Computed values

Cl-doped anatase TiO2 (I41/amd) with 3.12% of the O sites substituted (1.8×10²¹ cm⁻³), neutral dopant superlattice, lattice fixed at the undoped r2SCAN value, C_s site, without SOC | r2SCAN (remark: not checked against measurements; the Fermi level is uncertain) | E_F − E_C: 0.423 eV
amorphous multicomponent oxide with In, Ga and Zn cations in a mole ratio of 5:1:3, O atom (bonded to 1 In, 1 Ga and 1 Zn; to 1 In, 1 Ga and 2 Zn without the defect; 2.39 Å from the defect) at an O vacancy holding one H (charge +1; as H on metal; the missing O was bonded to 2 In and 2 Zn; nearest metals Zn at 1.9 Å, Zn at 2.0 Å, In at 2.2 Å, In at 2.4 Å and Ga at 3.3 Å) | HSE06 on r2SCAN geometries (remark: such values missed their lab check; a learned potential made the glass; the sign means little, as η is near 1) | ¹⁷O quadrupole coupling constant (C_Q): -4.02 MHz
one Bi adatom at the A step of Ti(0001), the step with a square microfacet | transition-state theory on r2SCAN+rVV10 with PBEsol's prefactor (remark: this method missed its lab check on barriers) | rate constant k(25 °C) per path for hops along the step's lower edge: 2.3e+08 s⁻¹ | rate constant k(100 °C) per path for hops along the step's lower edge: 1.3e+09 s⁻¹ | rate constant k(250 °C) per path for hops along the step's lower edge: 8.9e+09 s⁻¹ | rate constant k(400 °C) per path for hops along the step's lower edge: 2.6e+10 s⁻¹
Al(111) with no preadsorbed species, band of the antisymmetric Mo-C stretch of C bonded to Mo and O (3 modes per cell) at the reacting site after the step Mo(CO)6 → Mo(CO)5* + CO*, slab model with a cell area of 1.1 nm² | rev-vdW-DF2 (remark: the product may have lower forms) | average length of the bonds undergoing the stretching vibration: 2.055 angstrom
the aqueous cleavage of the Si-Si bond of Si(SiH3)2F-SiH3 (a cluster model of silicon) by HF2⁻ with NH4⁺, 3 further explicit waters, etchant at 1 mol/L, its parts already together, associative path | r2SCAN-D4/SMD//B3LYP-D4 (remark: this method missed its lab check; the change with temperature is unreliable) | log10 of the per-bond transition state theory rate in s⁻¹ at 80 °C with 1 M preformed etchant complex: -0.9
(110) surface of diamond covered with hydrogen except at the reaction site, reaction H(g) + CH3* → CH2* + H2(g) (abstraction by a radical) at a surface C atom, co-adsorbed H on an adjacent C, slab supercell with 1.07 nm² surface area per side | r2SCAN+rVV10 | net charge of the reacting C atom from Bader analysis of the transition state: -0.07 e
amorphous In-Zn oxide (In:Zn = 2:1), O atom (bonded to 1 In and 3 Zn; 2.97 Å from the defect) at interstitial H (charge -1; as H on metal; nearest metals Zn at 1.7 Å, In at 1.9 Å, In at 2.7 Å, In at 3.1 Å and In at 3.2 Å) | HSE06 on r2SCAN geometries (remark: such values missed their lab check; a learned potential made the glass; usually not the lowest form at this charge; the sign means little, as η is near 1) | ¹⁷O quadrupole coupling constant (C_Q): -2.68 MHz
amorphous Ga-Zn mixed oxide with a molar Ga-to-Zn ratio of 1:1, O atom (bonded to 2 Ga and 1 Zn at 1.83 to 2.03 Å), quenched sample no. 5, free of defects | LAK on r2SCAN geometries (remark: such values missed their lab check; a learned potential made the glass) | ¹⁷O quadrupole coupling constant (C_Q): -2.78 MHz
SiO2/4H-SiC(1-100) stack, Si atom (bonded to 1 H at 1.74 Å and 3 C at 1.81 to 1.86 Å; bonded to the added H; 1.4 Å into the 4H-SiC from the interface) at interstitial H (charge +1; 2.9 Å into the 4H-SiC from the interface) in a stack | r2SCAN ΔSCF on HSE06 geometries (remark: atoms' shifts narrowly missed their lab check; one small model of the interface; a final state kept from drawing electrons into an empty level; the frozen core made Si's shifts 12% too large in test molecules) | E_B(Si 2p) − ⟨E_B⟩(Si 2p inside defect-free 4H-SiC): 1.65 eV
amorphous multicomponent oxide with In, Ga and Zn cations in a mole ratio of 2:3:1, O atom (bonded to 1 In and 2 Ga at 1.84 to 2.25 Å), quenched sample no. 7, free of defects | LAK on r2SCAN geometries (remark: such values missed their lab check; a learned potential made the glass; the sign means little, as η is near 1) | ¹⁷O quadrupole coupling constant (C_Q): -5.22 MHz
2H-tungsten disulfide, N-Ta pair (N_S–Ta_W), 2H, expt. lattice constants, q = 0, Cs defect symmetry | PBEsol | ⟨d(N–W)⟩ over 2 W neighbors of the defect N: 1.991 angstrom
H-terminated Si(111) (initially one H per surface Si) with 7.8 H atoms per nm² replaced by I, recoil ejection of I from the surface, outermost I coordinated to 1 Si of the surface, kicked straight out along the normal, lateral cell area 1.15 nm², 0 K | r2SCAN molecular dynamics (remark: not checked against measurements) | estimated kinetic energy remaining in the outward motion of I once free of the surface, given a recoil of 3.238 eV: 0.04 eV | estimated kinetic energy remaining in the outward motion of I once free of the surface, given a recoil of 3.416 eV: 0.20 eV | estimated kinetic energy remaining in the outward motion of I once free of the surface, given a recoil of 3.621 eV: 0.41 eV
loss of one O atom from adsorbed MoOCl4 to the Mo(321) surface, leaving MoCl4* and O*, at a CO precoverage of 7.2 per nm², periodic surface cell of 1.11 square nanometres | harmonic transition-state theory on RPBE//rev-vdW-DF2 (remark: the saddle has no imaginary mode on a rigid slab; the layer rearranges into a higher form than its reference, and a lower one may exist; any barrier to entering the layer is left out; may be too fast, as any rise to the separated fragments isn't counted; further bonds break past the saddle) | log10 of the reactive uptake coefficient at 300 °C, excluding site blocking by the layer: 0.0
polar orthorhombic (Pca21) HfO2 with Y on 6.25% of the cation sites and compensating vacancies on 1.56% of the O sites, with the dopants filling adjacent cation planes in turn, normal to the polar phase's c axis, stress-free, Hf30Y2O63 cell, uniform polarization reversal with oxygen crossing the cation planes, through Pbcm | r2SCAN+rVV10 | transition-state cell volume normalized per cation site: 32.69 Å3 | calculated band-gap energy (at the transition state): 3.6 eV
gas-phase proton-transfer reaction InCl3 + HBr → InBrCl2 + HCl | CCSD(T)//ωB97X-D3(BJ) (remark: the same calculation in ωB97M-V missed its lab check on activation energies; the saddle lies below the separated products; its basis overbinds saddles with such heavy atoms, so the barrier is probably too low) | activation enthalpy at 298 K relative to the separated reactants on the singlet surface: -20.4 kJ/mol
sapphire (alumina), Re dopant on an Al site (Re_Al), charge +1, spin 3/2, about C3 symmetry, nucleus: Al with 6 O at 1.82 to 2.01 Å, 2.87 Å from the atom with the most spin, mean of 3 alike | HSE06 | ²⁷Al nuclear quadrupole coupling constant (NQCC): -2.71 MHz | EFG asymmetry (V_xx − V_yy)/V_zz: 0.13 | atomic spin population (Voronoi partitioning): 0.004 electrons | site-projected net spin of s character (PAW sphere): 0.002 electrons | d-orbital spin population in the atom's PAW sphere: 0.001 electrons
In2O3 [Ia-3], bixbyite-type structure, in tension along [111], other stresses relaxed | HSE06 on r2SCAN geometries (remark: the same calculation in r2SCAN missed its lab check; earlier instabilities weren't tested) | ideal tensile strength estimated at the r2SCAN peak strain: 13.8 GPa
SiCH3* + H* → CH4* + Si* on W(110) | harmonic transition-state theory on r2SCAN+rVV10//rev-vdW-DF2 (remark: the same calculation in rev-vdW-DF2 missed its lab check on barriers; only an estimate, as no saddle converged) | lg(k_f/s⁻¹) at 200 °C, site-normalised, unit coverages: -4.8 | lg(k_f/s⁻¹) at 300 °C, site-normalised, unit coverages: -1.7 | lg(k_f/s⁻¹) at 400 °C, site-normalised, unit coverages: 0.4 | base-10 logarithm of the per-site reverse rate constant in s⁻¹ at 300 °C and unit coverages: 5.9
formation of WO(N(CH3)2)F3 and SiH3F from WOF4 and SiH3N(CH3)2 by gas-phase ligand exchange | transition-state theory with Eckart tunneling on ωB97M-V//ωB97X-D3(BJ) (ωB97X-V for some structures) (remark: not checked against measurements; overstated, as the saddle lies below the reactants) | log10 rate constant (cm3 molecule-1 s-1, 100 °C, high-P limit): -12.5 | log10 rate constant (cm3 molecule-1 s-1, 200 °C, high-P limit): -13.2 | log10 rate constant (cm3 molecule-1 s-1, 300 °C, high-P limit): -13.6 | log10 rate constant (cm3 molecule-1 s-1, 400 °C, high-P limit): -13.9
O vacancy occupied by a single H atom in amorphous Al-Sn-Zn-O (Al:Sn:Zn = 1:2:4) | r2SCAN (remark: a learned potential made the glass; not checked against measurements) | SD over sites of the vacancy-filling reaction energy per H atom, H2 gas as source, charge 0 before and +1 after filling, E_F = E_CBM: 0.49 eV | SD over sites of the vacancy-filling reaction energy per H atom, H2 gas as source, charge +2 before and +1 after filling, E_F = E_CBM: 0.29 eV
amorphous Ga-Zn mixed oxide with a molar Ga-to-Zn ratio of 1:2, Zn atom (bonded to 4 O; 2.98 Å from the defect) at interstitial H (charge -1; as H on metal; nearest metals Ga at 1.6 Å, Ga at 2.4 Å, Zn at 3.0 Å, Zn at 3.2 Å and Zn at 3.3 Å) | LAK on r2SCAN geometries (remark: such values missed their lab check; a learned potential made the glass; usually not the lowest form at this charge; includes a lasting rearrangement of the glass) | C_Q (e²qQ/h) of ⁶⁷Zn: 16.0 MHz
defect complex of an oxygen vacancy and an added hydrogen atom near the a-HfO2/a-SiO2 heterointerface, at a depth of 2.7 Å in amorphous HfO2 from interface 1 | TASK (remark: one site in one model; shallow levels aren't counted; the passivant doesn't stay bonded at the defect; a nearby site is lower; a lower state of another sort isn't counted; includes a wider rearrangement of the stack) | equilibrium trap charge state with E_F at E_v of a-HfO2: 3 e | stable charge state at the CBM of amorphous HfO2: -1 e
an O vacancy near the interface of amorphous Al2O3 on monolayer WSe2, 4.3 Å into the amorphous Al2O3 from interface 2, at a site bonded to 3 Al | TASK (remark: one site in one model; shallow levels aren't counted; includes a wider rearrangement of the stack; the defect moves or rebonds away from this site; a lower structure may be missing) | equilibrium defect charge for any Fermi-level position within the band gap of monolayer WSe2: 2 e
reaction Ru(C2H5)Cp(CO)2* → Ru(CH3CH)Cp(CO)2* + H* on Ru(10-15) precovered with 11.8 H per nm², periodic surface cell of 1.69 square nanometres | harmonic transition-state theory on r2SCAN+rVV10//rev-vdW-DF2 (remark: the same calculation in rev-vdW-DF2 missed its lab check on clean surfaces' barriers; may be too fast, as any rise to the separated fragments isn't counted) | log10 of the forward rate coefficient in s⁻¹ at 200 °C: 13.0 | log10 of the forward rate coefficient in s⁻¹ at 300 °C: 13.1 | log10 of the forward rate coefficient in s⁻¹ at 400 °C: 13.1 | log10 of the reactive uptake coefficient at 300 °C, excluding site blocking by the layer: 0.0
gas-phase protolysis Si(CH3)3(N(CH3)2) + CH3C(O)OH → Si(CH3)2(N(CH3)2)(OC(CH3)(O)) + CH4 | ωB97M-V//ωB97X-D3(BJ) (remark: this method missed its lab check on activation energies) | activation enthalpy at 298 K relative to the separated reactants on the singlet surface: 147.2 kJ/mol
an O vacancy with added 2 H near the interface of amorphous La2O3 on amorphous SiO2, 6.0 Å into the amorphous SiO2 from interface 1 | HISS (remark: one site in one model; not checked against measurements) | total energy gain from adding 2 free H atoms, charge state +1 throughout: 4.87 eV | total energy gain from adding 2 free H atoms, charge state 0 throughout: 5.83 eV | energy released on binding 2 free H atoms, for E_F at mid-gap of amorphous La2O3: 5.83 eV | passivation energy gain relative to 2 free H atoms (positive = bound), for the Fermi level at E_C in a-La2O3: 5.83 eV
rock salt-type Al0.75Sc0.25N:Zn,Zr (4.17% Zn, 4.17% Zr, relative to all cations), fully relaxed, single Al32Sc12Zr2Zn2N48 SQS | r2SCAN+rVV10 | V per cation: 18.67 Å3
the reaction Rh(C2H4)2(acac)* → Rh(CH3C(O)CHC(CH2)O)(C2H4)2* + H* on Rh(111) precovered with 11.4 Al per nm², 1.57 nm² cell, acac: acetylacetonate | harmonic transition-state theory on optB88-vdW//rev-vdW-DF2 (remark: the same calculation in rev-vdW-DF2 missed its lab check on clean surfaces' barriers; the surface itself rearranges; it may split as it lands; the layer has a lower arrangement that the search missed; the barrier may be far too high, as the path may not begin at the reactant's lowest pose; the search may have missed a lower arrangement of the layer; may be too fast, as any rise to the separated fragments isn't counted) | log10 of the forward rate coefficient in s⁻¹ at 200 °C: -6.3 | log10 of the forward rate coefficient in s⁻¹ at 300 °C: -2.7 | log10 of the forward rate coefficient in s⁻¹ at 400 °C: -0.2
zinc-blende ZnS [F-43m, #216], O dopant on a S site (O_S) | DD-RSH-CAM | stable dopant charge state q (the only one): 0.00 e
bare MgO(100), gain peak (mostly the C-H stretch of CH3 bonded to N; the 2nd highest in wavenumber of 3 such) in the infrared difference spectrum (after less before, reacting groups only, field normal to the surface, 20 cm-1 line width) of the step SiMe3(NMe2) → SiMe3* + NMe2*, slab model with a cell area of 1.4 nm² | r2SCAN+rVV10 (remark: such values missed their lab check in r2SCAN+rVV10; the product may have lower forms) | harmonic frequency: 2861 cm^-1
amorphous In-Ga oxide (In:Ga = 1:2), O atom (neighbours Ga at 1.88 Å (which has 5 O), Ga at 2.08 Å (5 O), In at 2.17 Å (5 O), In at 2.34 Å (5 O); 1.56 Å from the defect) at an O vacancy (charge +2; the missing O was bonded to 2 In and 1 Ga; nearest metals Ga at 2.0 Å, In at 2.1 Å, In at 2.5 Å, In at 3.0 Å and In at 3.2 Å), 1 eV broadening, energy scale calibrated to ZnO's measured peak | r2SCAN with a full core hole (remark: not checked against measurements; a learned potential made the glass) | cross section at the 1st of 3 maxima in the O K-edge NEXAFS spectrum: 1.30 Mb | cross section at the 2nd of 3 maxima in the O K-edge NEXAFS: 0.71 Mb | photoabsorption cross-section σ at the 3rd of 3 O K-edge peaks: 0.36 Mb
amorphous In-Ga-Zn oxide (In:Ga:Zn = 1:1:4), O atom (bonded to 2 Ga and 1 Zn; 2.81 Å from the defect) at an O vacancy holding one H (charge +1; as H on metal; the missing O was bonded to 1 Ga and 2 Zn; nearest metals Ga at 1.8 Å, Zn at 2.1 Å, Zn at 2.8 Å, Zn at 3.2 Å and Zn at 3.3 Å) | LAK on r2SCAN geometries (remark: such values missed their lab check; a learned potential made the glass) | ¹⁷O quadrupole coupling constant (C_Q): 3.99 MHz